{"formula": "Cl₆OsRbTl", "sg": "#5", "xc": "r2SCAN+rVV10", "Rb 4p electron count per atom (filled states)": 6.0, "Rb 4p-band center vs. VBM (occupied states) [eV]": -10.31, "Tl 6s electron count per atom (filled states)": 1.9, "Tl 6s-band center vs. VBM (occupied states) [eV]": -4.06, "Tl 6p electron count per atom (filled states)": 0.8, "Os 5d electron count per atom (filled states)": 6.0}
{"formula": "In7Bi", "sg": "I4/mmm", "xc": "r²SCAN", "Bi 6p electron count per atom (filled states)": 3.0, "occupied Bi 6p band center relative to the Fermi level [eV]": -2.91}
{"formula": "La4PS3", "sg": "Pm-3m", "xc": "r2SCAN+rVV10", "La 5d electron count per atom (filled states)": 2.0, "La 4f electron count per atom (filled states)": 0.2, "occupied La 4f band center relative to the Fermi level [eV]": -2.46, "P 3p electron count per atom (filled states)": 3.7, "occupied P 3p band center relative to the Fermi level [eV]": -2.78, "S 3p electron count per atom (filled states)": 4.5}
{"formula": "Ca₄GeN₈Sn₃", "sg": "#166", "xc": "r²SCAN", "Sn 5s electron count per atom (filled states)": 1.0, "Sn 5s-band center vs. VBM (occupied states) [eV]": -7.57, "Sn 5p electron count per atom (filled states)": 1.2, "Sn 5p-band center vs. VBM (occupied states) [eV]": -3.21, "Ge 4s electron count per atom (filled states)": 1.1, "Ge 4s-band center vs. VBM (occupied states) [eV]": -8.40}
{"formula": "C₁₇H₁₅ClO", "sg": "#2", "xc": "r2SCAN+rVV10", "Cl 3p electron count per atom (filled states)": 5.1, "Cl 3p-band center vs. VBM (occupied states) [eV]": -3.69}
{"formula": "CoNi₂Si", "sg": "#123", "xc": "r²SCAN", "Ni 3d electron count per atom (filled states)": 8.8, "occupied Ni 3d band center relative to the Fermi level [eV]": -2.29, "Co 3d electron count per atom (filled states)": 7.9, "occupied Co 3d band center relative to the Fermi level [eV]": -2.07, "Si 3p electron count per atom (filled states)": 3.0, "occupied Si 3p band center relative to the Fermi level [eV]": -5.00}
{"formula": "Fr2TiAs2", "sg": "Ibam", "xc": "r2SCAN+rVV10", "Ti 3d electron count per atom (filled states)": 2.7, "Ti 3d-band center vs. VBM (occupied states) [eV]": -1.85, "As 4s electron count per atom (filled states)": 1.7, "As 4s-band center vs. VBM (occupied states) [eV]": -10.09, "As 4p electron count per atom (filled states)": 4.2, "As 4p-band center vs. VBM (occupied states) [eV]": -1.83}
{"formula": "MoSe₂Te₂W", "sg": "#156", "xc": "r2SCAN+rVV10", "W 5d electron count per atom (filled states)": 5.1, "W 5d-band center vs. VBM (occupied states) [eV]": -2.91, "Mo 4d electron count per atom (filled states)": 5.3, "Mo 4d-band center vs. VBM (occupied states) [eV]": -2.82, "Te 5s electron count per atom (filled states)": 1.8, "Te 5s-band center vs. VBM (occupied states) [eV]": -11.39}
{"formula": "Mg3In2Sn4", "sg": "C2/m", "xc": "r²SCAN", "Sn 5p electron count per atom (filled states)": 2.9, "occupied Sn 5p band center relative to the Fermi level [eV]": -3.08}
{"formula": "CuPaSi", "sg": "#194", "xc": "r²SCAN", "Pa 6d electron count per atom (filled states)": 3.5, "occupied Pa 6d band center relative to the Fermi level [eV]": -2.51, "Pa 5f electron count per atom (filled states)": 1.4, "occupied Pa 5f band center relative to the Fermi level [eV]": -1.27, "Cu 3d electron count per atom (filled states)": 9.6, "occupied Cu 3d band center relative to the Fermi level [eV]": -4.01}
{"formula": "Zr2Ni3RhSi4", "sg": "P-4m2", "xc": "r²SCAN", "Si 3p electron count per atom (filled states)": 3.0, "occupied Si 3p band center relative to the Fermi level [eV]": -4.37}
{"formula": "AgS₂Tm", "sg": "#109", "xc": "r²SCAN", "Ag 4d electron count per atom (filled states)": 9.9, "Ag 4d-band center vs. VBM (occupied states) [eV]": -3.71, "Tm 5d electron count per atom (filled states)": 1.8, "S 3p electron count per atom (filled states)": 4.8, "S 3p-band center vs. VBM (occupied states) [eV]": -3.48}